Q: What does vdW-DF2 give for P on the S site (P_S) (next to 2 Hg and 2 Zn) in HgZn₅S₃Se₃ in Pm, #6 (1-in-6 replacement)?
A: The substitution energy is 1.74 eV.

Task: estimate the DFT-PBEsol result for a slab cut parallel to the (100) plane of AuCu₂Zn (thickness ~8 Å, Ag replacing the outermost Au atoms).
Answer: work function Φ 4.51 eV

Q: What does HISS give for the (101) face of Mo₅Ir₄Ni in P4/mmm, #123 (10.8-Å-thick slab) (remark: doubtful)?
A: The work function Φ is 4.40 eV.

Q: What does DFT-r2SCAN give for Cu4In4SeS7 in Imm2?
A: The volume per atom is 21.6 Å^3/atom.

Task: estimate the HSEsol result for the (100) face of SnGe₄Si in I4̄m2, #119 (8.2 Å slab, dangling bonds saturated with H).
Answer: calculated smallest valence-to-conduction band gap at the same k-point 1.429 eV

Q: What does DFT-HSE06 give for Nb2WAlC2 in P63mc?
A: The D(E) averaged from about 0.4 eV below to about 0.4 eV above E_F is 0.329 states/eV per atom.

Q: What does DFT-r2SCAN give for Co substituting for Cr (14-fold site) in V4MoCr3 in Pmmm (1 in 12)?
A: The substitution energy is -0.70 eV.

Q: What does DFT-HSE06 give for S on the O site (S_O) in Rb₂PdO₂ in Immm, #71 (1-in-14 replacement)?
A: The substitution energy is 0.63 eV.

Task: estimate the DFT (LDA) result for Hf₄TaSb₄ in I4/m, #87.
Answer: D(E) averaged from about 0.4 eV below to about 0.4 eV above E_F 0.766 states/eV per atom

Q: What does DFT-PBEsol give for Ba substituting for Sr in LiSr3IrO6 in R-3c (1 in 12)?
A: The D(E) averaged from about 0.4 eV below to about 0.4 eV above E_F is 0.399 states/eV per atom, the spin polarisation of the electronic states near the Fermi level is -47.84 %, the total spin moment m_s of the cell is 7.975 μ_B and the largest single-site spin moment (m_max) is 0.896 μ_B.

Q: What does DFT-HSE06 give for Hf on the Ag site (Hf_Ag) in delafossite AgInO₂ (1-in-7 replacement) (remark: doubtful: the moment doesn't fit the electron count, so bands are partly filled on this k-mesh)?
A: The calculated maximum bandgap in the neighbourhood of the Fermi energy is 0.700 eV, the calculated HOMO-LUMO energy gap ΔE_HL is 0.000 eV, the total spin moment m_s of the cell is 0.750 μ_B and the largest single-site spin moment (m_max) is 0.093 μ_B.
Experiment gives undoped AgInO2 (α, delafossite, R-3m) a band gap of 1.9 eV.

Q: What does r²SCAN+D3(BJ) give for a 2D form of ZrF₄ in Ccce, #68 (2L)?
A: The calculated bandgap energy is 6.30 eV.

Q: What does DFT-r2SCAN give for a slab cut parallel to the (100) plane of Fe₄Ni₅ (~11 Å slab cut parallel to {110} of the cubic parent structure, with Mn occupying the outermost Fe sites)?
A: The total magnetic moment per atom is 1.76 μ_B/atom.

Q: What does DFT-HSE06 give for a neutral Cs vacancy in Cs2LiCrI6 in P-3m1 (30-atom cell) (remark: doubtful: the moment doesn't fit the electron count, so bands are partly filled on this k-mesh)?
A: The calculated maximum bandgap in the neighbourhood of the Fermi energy is 1.802 eV, the calculated HOMO-LUMO energy gap ΔE_HL is 0.000 eV, the total spin moment m_s of the cell is 8.25 μ_B and the largest single-site spin moment (m_max) is 3.291 μ_B.

Task: estimate the PET-MAD-S 1.6 (machine-learned potential) result for AgRa₂ReS₄O₂ in I4/mmm, #139.
Answer: max. Γ phonon freq. (computed cell) 830.4 1/cm

Task: estimate the r²SCAN+D3(BJ)-ATM result for neutral antisite Pt on the Sn sublattice (Pt_Sn) in Pt₉InSn₂ in P4/mmm, #123 (24 atoms per supercell, pure elements as reference).
Answer: ΔE_f 2.33 eV